crystal & symmetry & case & theory & theoretical E_g [eV] \\
\hline
Rb₂SiSb₂ & Ibam & +1% biaxial (010) strain at constant perpendicular cell length & r2SCAN+D3(BJ)-ATM & 0.85 \\